Simulation summary

first-order saddle point for C diffusion into the stepped Rh(211) surface, 1.4 C atoms per nm², between the lowest-energy site up to 2.15 Å below the surface and the lowest-energy site 2.15–4.3 Å below it
functional: rev-vdW-DF2
ν_⊥(C) (lower of two modes perpendicular to the path, fixed host): 749 cm^-1
frozen-host vibration frequency of the carbon atom for the harder of its two modes transverse to the path: 819 cm^-1

an extra C atom in amorphous Ta50N32O18, in one cell, at the most stable site, with nearby atoms Ta 2.18, Ta 2.19, Ta 2.21, Ta 2.27, Ta 2.27, Ta 2.35 Å away
functional: r2SCAN
remark: a most stable site has a host atom moved to another place, and a lower one may have been missed; a learned potential made the glass
carbon vibrational wavenumber in the fixed host (lowest of three modes): 562 cm^-1
second-highest of the three vibrational frequencies of C in the frozen host: 591 cm^-1
highest of the three C vibrational frequencies with host atoms fixed: 695 cm^-1

an extra C atom in amorphous Ta4N5, in one cell, at the most stable site, with nearby atoms Ta 2.11, Ta 2.18, Ta 2.22, Ta 2.24, Ta 2.26 Å away
functional: r2SCAN
remark: a most stable site has a host atom moved to another place, and a lower one may have been missed; a learned potential made the glass
carbon vibrational wavenumber in the fixed host (lowest of three modes): 457 cm^-1
second-highest of the three vibrational frequencies of C in the frozen host: 593 cm^-1
highest of the three C vibrational frequencies with host atoms fixed: 694 cm^-1

interstitial carbon just below the Si/Ti-terminated (0001) surface of Ti5Si3, 2.1 C atoms/nm², lowest-energy site within 2.15 Å below the surface
functional: rev-vdW-DF2
ν_min(C) (lowest of 3 modes, fixed host): 514 cm^-1
C vibrational frequency (second highest of three modes, frozen lattice): 568 cm^-1
highest of the three vibrational frequencies of C (host atoms fixed): 571 cm^-1